crystal; symmetry; method; volume [Å³ per atom]
La₂AcTl; P4/mmm; r²SCAN+rVV10; 33.6